Calculated properties

At the r2SCAN+rVV10 level, C2/m Pt3Si(11-1) on P-3m1 HfS2(0001) shows a shortest interatomic distance across the interface of 2.37 Å and an interfacial dipole of 0.18 eV.
At the r2SCAN+rVV10 level, F-43m SiGe(110)/Fm-3m Na<sub>2</sub>Se(110) shows a work of separation of 0.78 J/m2, a shortest interatomic distance across the interface of 2.39 Å and an interfacial dipole of 2.05 eV.